First-principles data

| Compound | System | Method | Remark | Result |
|---|---|---|---|---|
| ZrO2:(Sc,V) in the polar Pca2₁ phase, on 6.25% and 6.25% of cation sites respectively | zero stress, single Zr28Sc2V2O64 SQS, homogeneous polarization switching via the tetragonal phase | LDA | not checked against measurements | activation barrier for ferroelectric switching 14.2 meV per formula unit; ΔE(reversed − initial), same dopant site occupancy -0.1 meV per formula unit; spontaneous polarisation along c, taken as half the switched charge 48.9 μC/cm² |
| hydroxylated wz-ZnO(10-10) surface bearing 3.0 terminal and 3.0 bridging OH plus 3.0 H2O per nm² | reaction O-H* + SiCl4 → O-SiCl3* + HCl (first ligand exchange), surface supercell of 1.34 nm² | rev-vdW-DF2//r2SCAN+rVV10 | not checked against measurements | precursor-state adsorption energy before reaction (negative = bound) -0.50 eV; reaction energy at the most stable site found, from separated reactants to separated products -0.64 eV; E(adsorbed products) − E(separated reactants), before desorption 0.08 eV |
| OH-terminated m-HfO2(-111) (terminal OH: 2.3 nm⁻², bridging OH: 2.3 nm⁻²) | Nb atom (bonded to 5 Cl, and to O of the surface) of intact adsorbed NbCl5, adsorbed at an areal density of 0.76/nm² | r2SCAN ΔSCF on r2SCAN+rVV10 geometries | not checked against measurements; a bond of the surface opens; less sure for a transition metal in a compound | initial-state Nb 3d5/2 chemical shift referenced to Nb bonded to 5 Cl atoms in the free NbCl5 molecule -0.60 eV |
| amorphous indium zinc oxide with an atomic In:Zn ratio of 1:1 | O atom (bonded to 2 In and 2 Zn; 3.84 Å from the defect) (the lower in coupling of 2 such) at an O vacancy holding two H (charge +2; as one H on metal and a hydroxyl; the missing O was bonded to 3 In; nearest metals In at 1.9 Å, In at 2.3 Å, In at 2.7 Å, Zn at 3.3 Å and Zn at 3.4 Å) | r2SCAN | such values missed their lab check; a learned potential made the glass; includes a lasting rearrangement of the glass | ¹⁷O quadrupolar coupling constant C_Q -1.38 MHz; quadrupole asymmetry parameter η 0.69 |
| alpha-alumina | Zn_Al–Mg_Al complex, charge -1, spin 1/2, about C1 symmetry, nucleus: O with 3 Al at 1.82 to 1.92 Å and 1 Zn at 1.95 Å, 2.66 Å from the atom with the most spin | HSE06 | HSE06, which gave the structure, may spread the hole too far | ¹⁷O isotropic hyperfine coupling constant -6.54 MHz; ¹⁷O anisotropic hfi parameter (A∥ − a)/2 -7.30 MHz; ¹⁷O CQ 2.51 MHz; η 0.62; spin-up minus spin-down electron count in the atom's Voronoi cell 0.039 electrons; atomic s spin population ρs (PAW sphere) 0.001 electrons |
| bare Ir(111) | ordered monolayer of the alcohol C18H38O (R-OH → RO* + ½ H2, R = octadecyl), 3.93 molecules per nm², 1 per cell | optB88-vdW on rev-vdW-DF2 geometries | this kind of calculation missed its lab check; such changes were mostly too negative; noisy by about 0.05 eV | work function shift relative to the uncoated surface -1.22 eV |
| α-gallium nitride | H_i–Li_Ga complex, charge +1, spin 1, about Cs symmetry, nucleus: H with 1 N at 1.02 Å, part of the defect, 2.79 Å from the atom with the most spin | DD-PBE0 on HSE06 geometries | - | ¹H isotropic hyperfine coupling constant 0.59 MHz; T(¹H) (A∥ = A_iso + 2T) 1.40 MHz; spin-up minus spin-down electron count in the atom's Voronoi cell 0.005 electrons |
| cubic boron nitride | C_N–C_N complex, charge -1, spin 1/2, about C2v symmetry, nucleus: C with 4 B at 1.56 to 1.62 Å, part of the defect and with the most spin, mean of 2 alike | PBEsol on HSE06 geometries | - | isotropic HFCC for ¹³C 24.8 MHz; dipolar ¹³C hyperfine coupling constant T (A∥ = a_iso + 2T) 26.7 MHz; spin-up minus spin-down electron count in the atom's Voronoi cell 0.221 electrons |